DFT results

Compound, Case, Theory, Remark, IR intensity per cell summed over both in-plane directions [km/mol]
α-cristobalite SiO2(101) with 4.9 single silanols per nm², "band of the O-H stretch of weakly hydrogen-bonded OH bonded to Si (the lower in wavenumber of 2 such; one mode per cell) at the reacting site before the step O-H* + SiH3(NiPr2) → O-SiH3* + HNiPr2, 1.6 nm² cell", PBEsol, "not checked against measurements; rough, from few k-points", 540